Calculated properties

With r2SCAN, we obtain for YTi2Al4 (I4/mmm) an average DOS within approximately ±0.4 eV of the Fermi level of 0.858 states/eV per atom.
With PBEsol, we obtain for a neutral Sb vacancy in Rh2Sb (Pnma) (24-atom cell) an average DOS within approximately ±0.4 eV of the Fermi level of 0.835 states/eV per atom.
Calculations on a neutral Ta vacancy (next to 3 C and 3 N) in Ta4WC2N3 (Cm) (30-atom cell) with r2SCAN+D3(BJ)-ATM yield an average DOS within approximately ±0.4 eV of the Fermi level of 0.280 states/eV per atom.
Calculations on Ag substituting for Nb in Nb3S4 (P63/m) (1 in 12) with SG4 yield an average DOS within approximately ±0.4 eV of the Fermi level of 0.422 states/eV per atom.
With r2SCAN+SOC, we obtain for neutral V_Nb (site 2 of 3) in TaNb₅C₃ (R3, rhombohedral) (36-atom supercell) an average DOS within approximately ±0.4 eV of the Fermi level of 0.487 states/eV per atom.
Calculations on Te_Sb in ordered Ga₀.₅Al₀.₅Sb (C222, orthorhombic) (Te doping level: 6.25%) with r2SCAN yield an average DOS within approximately ±0.4 eV of the Fermi level of 0.352 states/eV per atom.
Calculations on SnTe2 (I4/mmm) with N12 yield an average DOS within approximately ±0.4 eV of the Fermi level of 0.605 states/eV per atom.
With r2SCAN+SOC, we obtain for neutral Inᵢ in BaAu₂In (R3̄m, rhombohedral) (32-atom supercell) an average DOS within approximately ±0.4 eV of the Fermi level of 0.522 states/eV per atom.
Calculations on Ca2Cu3ZnGa4 (P-4m2) with HSE12s yield an average DOS within approximately ±0.4 eV of the Fermi level of 0.336 states/eV per atom.
With PBEsol, we obtain for neutral V_Ru (next to 8 Hf) in ordered Hf₀.₇₅Zr₀.₂₅Ru (Pmmm, orthorhombic) (32-atom supercell) an average DOS within approximately ±0.4 eV of the Fermi level of 0.324 states/eV per atom.
Calculations on neutral V_Sn (site 2 of 3) in InAuNiSn (P3m1, trigonal) (36-atom supercell) with HISS yield an average DOS within approximately ±0.4 eV of the Fermi level of 0.310 states/eV per atom.
With HSE06, we obtain for neutral V_O in Sc₆Ga₂O (Fm3̄m, cubic) (36-atom supercell) an average DOS within approximately ±0.4 eV of the Fermi level of 0.828 states/eV per atom.
With HSE06, we obtain for Ga_Si (next to 3 Fe) in Zr₃FeSi₃ (C2/m, monoclinic) (1 out of 18) an average DOS within approximately ±0.4 eV of the Fermi level of 0.319 states/eV per atom.
Calculations on YZn₂Ga₂ (I4/mmm, tetragonal) with r2SCAN (remark: doubtful: differences from other cells or methods may come from unequal k-meshes, smearings or other settings) yield an average DOS within approximately ±0.4 eV of the Fermi level of 0.235 states/eV per atom.
Calculations on Mg₃Au₁₂In (P4/mmm, tetragonal) with SG4 yield an average DOS within approximately ±0.4 eV of the Fermi level of 0.330 states/eV per atom.
Calculations on Au4Li2Pd (Immm) with HSE06 yield an average DOS within approximately ±0.4 eV of the Fermi level of 0.230 states/eV per atom and a ΔH_mix relative to Au₄Li₃ (Immm) and Au₄Pd₃ (Immm) of -29.55 meV per atom.
Calculations on In_Ga in MnRh₆Ga (Pmmm, orthorhombic) (1 out of 4) with LDA yield an average DOS within approximately ±0.4 eV of the Fermi level of 1.062 states/eV per atom, a total spin magnetic moment of the cell of 0.003 μB and a maximum atom-resolved spin moment of 2.496 μB.
Calculations on a neutral Mo vacancy (site 5 of 8) in Mo8P5 (Pm) (26-atom cell) with r2SCAN+SOC yield an average DOS within approximately ±0.4 eV of the Fermi level of 0.561 states/eV per atom.
With HSE06, we obtain for Rh₃Co (P6₃/mmc, hexagonal) (remark: doubtful: the cells may be in different spin or electronic states, so their differences needn't come from the stated change) an average DOS within approximately ±0.4 eV of the Fermi level of 0.670 states/eV per atom, a degree of spin polarisation around EF of -21.09 % and a maximum atom-resolved spin moment of 2.470 μB.
Calculations on Cl_S in 2H-NbS₂ (1 out of 16) with rVV10 (remark: doubtful: the cells may differ in a second way, such as a distortion that only some of them made, so their differences needn't come from the stated change) yield an average DOS within approximately ±0.4 eV of the Fermi level of 0.637 states/eV per atom.
With PBEsol, we obtain for Ni_Co in Fe₉Co₂Pt (P4/mmm, tetragonal) (1 out of 4) an average DOS within approximately ±0.4 eV of the Fermi level of 0.834 states/eV per atom, a degree of spin polarisation around EF of -26.31 %, a total spin magnetic moment of the cell of 53.37 μB and a maximum atom-resolved spin moment of 2.732 μB.
With SOGGA, we obtain for Nb₂CN (P6̄m2, hexagonal) an average DOS within approximately ±0.4 eV of the Fermi level of 0.396 states/eV per atom.
With PBEsol, we obtain for Pd3In4 (C2/m) an average DOS within approximately ±0.4 eV of the Fermi level of 0.405 states/eV per atom.
With SCAN+rVV10, we obtain for Au_Si in beta1-Ni₃Si (Au doping level: 25%) an average DOS within approximately ±0.4 eV of the Fermi level of 0.780 states/eV per atom, a degree of spin polarisation around EF of -36.51 %, a total spin magnetic moment of the cell of 2.646 μB and a maximum atom-resolved spin moment of 0.240 μB.